Simulation summary

## thermal ALD of Ir on Ir(111) from Ir(hfac)(CO)2, then NH3, doses: 10 Pa for 2 s then 100 Pa for 10 s, with 5 s purges, hfac: hexafluoroacetylacetonate
a mean-field microkinetic model on optB88-vdW//rev-vdW-DF2 (worse than guessing on published processes) results
remark: this model missed its lab check; the model has no sink for the precursor's carbon, so any that stays limits growth; self-limited growth, with solid C favoured
net Ir growth per cycle (300 °C): 2.1 atoms/nm²